Computed values

compound	symmetry	system	functional	remark	result	observed
orthorhombic HfS3Sn	Pnma, no. 62	-	r2SCAN+rVV10, with faces that a learned potential relaxed and DFT didn't	-	E_f (5 nm NP, from slabs relaxed by MLIP, not DFT) -1.230 eV per atom	-
rhombohedral SnSrTe2	R-3m, no. 166	-	r2SCAN meta-GGA	-	volume 36 Å³/atom	-
tetragonal BaN3Pa3Te(001) surface	P4/nmm, no. 129	-	r2SCAN meta-GGA	-	surface energy γ 0.2 J/m2	-
Li2Ni2InO5	C2/m	-	r2SCAN meta-GGA	-	volume 9 Å³/atom	-
half-Heusler titanium nickel tin	-	-	r2SCAN meta-GGA	-	ρ 7.27 g/cm³; energy relative to competing phases -144 meV atom⁻¹; E_coh 4.78 eV per atom	density 7.14 g/cm³ (AgAsMg type, powder, X-ray density)
monoclinic ordered Sr0.5Ca0.5I2	P2/c, no. 13	-	r2SCAN+rVV10	-	volume 43 Å³/atom	-
rhombohedral Ni3RhTe8	R-3, no. 148	-	r2SCAN meta-GGA	-	heat of formation -0.2 eV per atom	-
hexagonal S6SnTa3	P63/mcm, no. 193	-	r2SCAN meta-GGA	-	theoretical VBM–CBM gap 0.0 eV	-
perovskite YGaO3	Pnma	(010) surface	r2SCAN meta-GGA	-	ionization potential (IP) 6.5 eV	-
orthorhombic IMoTaTe3	Pmna, no. 53	-	r2SCAN+rVV10	-	volume 27 Å³/atom	-
Mg2CoGa2	I4/mmm	(110) surface	r2SCAN meta-GGA	-	surface energy γ 0.8 J/m2	-
NiCo2S4	Fd-3m	-	HSE06 hybrid DFT	-	theoretical VBM–CBM gap 0.0 eV	band gap 0 eV (spinel, metallic, no gap)
HoOs3B2	P6/mmm	-	r2SCAN meta-GGA	4f moments left out	magnetization M 0.0 μB/atom	-
trigonal ordered KMo3Se1.5S1.5	P-3, no. 147	-	r2SCAN+rVV10	-	magnetization M 0.0 μB/atom	-
Hg2Cd	R3m	-	vdW-DF-cx	-	magnetization M 0.0 μB/atom	-
HfTaTc2	Fm-3m	-	r2SCAN meta-GGA	-	volume 16 Å³/atom	-
cubic BeHg3Te4	P-43m, no. 215	-	HSE06 hybrid DFT	-	theoretical smallest valence-to-conduction band separation at the same k-point 0.93 eV	-
tetragonal I4PdRbTl	P4/mmm, no. 123	-	HSE06 hybrid DFT	-	theoretical smallest valence-to-conduction band separation at the same k-point 1.69 eV; theoretical Eg (with SOC) 1.48 eV	-
monoclinic O4RhTa	P2/c, no. 13	-	HSEsol	-	magnetization M 0.0 μB/atom	-
cubic MoRuV2	Fm-3m, no. 225	-	r2SCAN+rVV10	-	heat of formation -0.3 eV per atom	-
hexagonal AcCsTe2	P63/mmc, no. 194	-	r2SCAN+rVV10	-	volume 46 Å³/atom	-
hexagonal CuKTe	P63/mmc, no. 194	-	HSE06 hybrid DFT	-	theoretical VBM–CBM gap 1.7 eV	-
monoclinic OsSi2 (osmium disilicide)	C2/m, no. 12	(11-1)-oriented surface	r2SCAN meta-GGA	-	surface energy γ 1.9 J/m2	-
NaHf4Cu2Si4As2Se2Cl	I4/mmm	-	r2SCAN+rVV10	-	bulk modulus B0 76 GPa	-
hexagonal AlHfNi(0001) surface	P-62m, no. 189	ISPIN = 1	r2SCAN meta-GGA	-	surface energy γ 2.3 J/m2	-
SrLa23V7BO48	Pm	-	HSE06 hybrid DFT	the magnetic order is undecided	maximum local moment m_max 1.44 μB; net magnetization 0.12 T; magnetic energy difference ΔE = E_other − EFM (lowest-energy other order) 0.0 meV per magnetic atom	-
orthorhombic BaN2Ti	Cmce, no. 64	-	HSE06 hybrid DFT	-	theoretical VBM–CBM gap 2.2 eV	-
monoclinic B37N35	Cm, no. 8	-	r2SCAN meta-GGA	-	theoretical VBM–CBM gap 2.5 eV	-
hexagonal SeTeW	P-6m2, no. 187	-	r2SCAN+rVV10	-	magnetization M 0.0 μB/atom	-
Rh2SnTe	Pmn21	(101) surface	RPBE	-	H adsorption energy (RPBE) -0.19 eV	-
Li4WO5	C2/c	(001) surface	r2SCAN meta-GGA	-	surface energy γ 0.6 J/m2	-
rhombohedral BiFeO3 (BFO)	R-3, no. 148	(0001)-oriented surface	r2SCAN+U+rVV10	-	ionization potential (IP) 4.4 eV	-